{"compound": "regular Si-Si bond near the interface of SiO2 on Si(001) under 1.5% biaxial compression", "system": "1.6 Å into Si from interface 1, site bonded to 1 O and 3 Si", "method": "TASK", "remark": "one site in one model; shallow levels aren't counted", "stable charge q for EV ≤ EF ≤ EC of Si [e]": 0.00}